Computed values

## TiZrZnMgN4 in P2/m
PET-MAD-S 1.6 (machine-learned potential) results
remark: doubtful: the cell and its end members may not have kept one structure
ΔE_mix vs. P2/m Mg2ZrTiN4 and P2/m Zn2ZrTiN4: -2.886 meV/atom